Simulation summary

Q: What does rSCAN give for a freestanding sheet of ZrSeTe (R3m) (3 monolayers)?
A: The conduction band minimum below the vacuum level is 5.34 eV.

Q: What does LDA give for the (11-20) surface of InGaAsP (P3m1) (8.3 Å film) (remark: doubtful: it includes the strain energy of another functional's geometry)?
A: The surface energy σ is 0.67 J m⁻².